crystal; space group; method; remark; bulk modulus [GPa]
Ir-Pt-Cu-Al compound Ir2PtCu2Al3; Cmm2; DFT (PBEsol); -; 204
scandium aluminum nitride Sc6AlN7; R-3; DFT (PBEsol); -; 216
NaGaS2; P-3m1; WC; -; 58
rhodium aluminum gallium silicide Rh4AlGaSi4; C2/m; DFT (PBEsol); -; 184
yttrium ruthenium silicide Y2RuSi; P4/mmm; DFT (PBEsol); -; 101
CuInAlGa3O8; R3m; MACE-MPA-0 (machine-learned potential); -; 156
Al-Co-Ir-Ni compound AlCoIrNi; Pmmm; DFT (PBEsol); -; 216
HfTiN2S; I4mm; DFT-LDA; -; 144
Zr2Ti2SiGe; Imma; HSE06 hybrid DFT; -; 141
lutetium lanthanum nitride LuLaN2; R-3m; SevenNet-l3i5 (machine-learned potential); -; 142
cadmium mercury zinc telluride CdHg2ZnTe4; R3m; DFT (PBEsol); -; 43
Mg3InGe8; R-3m; DFT (PBEsol); -; 54
Cu2TeI6; R-3; PET-MAD-S 1.6+D3(BJ) (machine-learned potential); -; 17
CdGaSn2; P4/mmm; DFT (PBEsol); -; 56
Ru3CdAl4; Pmmm; DFT (PBEsol); -; 178
BaSrGe; F-43m; DFT (PBEsol); -; 25
Au-Ni-Sn compound AuNi5Sn2; I4/mmm; SevenNet-l3i5 (machine-learned potential); -; 141
Mg3Hg3S4Te2; P3m1; MACE-MPA-0 (machine-learned potential); -; 40
Pd-Ag compound PdAg; Pmmn; r2SCAN meta-GGA; -; 141
strontium lanthanum platinum phosphide SrLaPt2P2; P-3m1; DFT (PBEsol); -; 106
ordered In0.5Al0.5S; C2/c; PET-OMat-S (machine-learned potential); -; 15
silver indium gallium oxide Ag2InGaO4; Pnnm; PET-MAD-S 1.6+D3(BJ) (machine-learned potential); -; 136
Sn2Si3C4Ge; I-4m2; DFT (PBEsol); -; 146
aluminum bismuth selenide Al2BiSe; R-3m; rev-vdW-DF2; -; 54
SnTeSe4; C2/m; PET-OMat-S+D3(BJ) (machine-learned potential); -; 35
lead calcium sulfide PbCaS2; R-3m; DFT (PBEsol); -; 61
LaNiCuGa; R3m; DFT (PBEsol); -; 88
yttrium scandium indium nitride YSc6InN8; Cmmm; PET-MAD-S 1.6 (machine-learned potential); -; 185
ZrRhPt; P63/mmc; DFT (PBEsol); -; 217
NaAgCdGeO4; I-4; SevenNet-l3i5 (machine-learned potential); -; 77
niobium cobalt ruthenium silicide NbCoRuSi2; I-4m2; HSE06 hybrid DFT; -; 228
CuAs3O8; C2/m; SevenNet-0 (machine-learned potential); doubtful: the cell is unstable against strain in DFT; 41